Simulation summary

Within r2SCAN+rVV10, polar orthorhombic (Pca21) Hf0.5Zr0.5O2 with Sc on 12.5% of the cation sites and compensating vacancies on 3.12% of the O sites ((111) film at +2% biaxial strain, one quasi-random Hf14Zr14Sc4O62 cell, single domain, axis 1 the long one and 3 along the polarization as counted from fluorite) (remark: the polar phase is strongly distorted) is found to have an unrelaxed-ion elastic constant C33 of 427 GPa.

polar orthorhombic (Pca21) ZrO2 with Ga on 6.25% of the cation sites and compensating vacancies on 1.56% of the O sites ((001) film at -3% biaxial strain, one quasi-random Zr30Ga2O63 cell, single domain, axis 1 the long one and 3 along the polarization as counted from fluorite) was studied in r2SCAN+rVV10, where its unrelaxed-ion elastic constant C33 equals 461 GPa.